We ran r2SCAN+rVV10 on the potassium mercury titanium sulfide K2HgTiS4 (I-4) and found that its electron effective mass is 0.75 m_e.